Calculated properties

GGA-PBEsol run on RuSbP (Pmn21), (010) surface, 11.1 Å film finished: avg. NN distance rNN = 2.404 Å, film thickness t from the outermost nuclear positions = 10.17 Å, minimum interatomic distance = 2.253 Å
r2SCAN meta-GGA run on tetragonal ordered PdIn₀.₅Al₀.₅ (P4/mmm), (1 1 0)-oriented surface, 4.3 Å thick finished: avg. NN distance rNN = 2.612 Å, film thickness t from the outermost nuclear positions = 2.364 Å, minimum interatomic distance = 2.526 Å
GGA-PBEsol run on monoclinic Na₂ZrSe₃ (C2/m), (0 1 0)-oriented surface, 12.0 Å thick finished: avg. NN distance rNN = 2.700 Å, film thickness t from the outermost nuclear positions = 11.12 Å, minimum interatomic distance = 2.487 Å
r2SCAN meta-GGA run on trigonal TiWN₂ (P3m1), (112̄0)-oriented surface, 7.6 Å thick finished: avg. NN distance rNN = 1.946 Å, film thickness t from the outermost nuclear positions = 6.794 Å, minimum interatomic distance = 1.880 Å